{"compound": "4H-SiC(0001):H (1 H per top Si)", "system": "etch step (*C)SiH3 + H(g) → *C• + SiH4(g) (H• breaking the last Si-C back bond, from the Si side; once the site has reacted with 2 H2), in-plane cell area of 0.98 nm²", "method": "r2SCAN+rVV10", "remark": "on the hexagonally stacked one of this polytype's two terraces; other bonds change too; charges from the smooth valence density", "net atomic charge of the reacting C in the TS from Bader analysis [e]": -2.48, "net atomic charge of the reacting Si in the TS from Bader analysis [e]": 2.45, "net atomic charge of the reacting H in the TS from Bader analysis [e]": -0.23}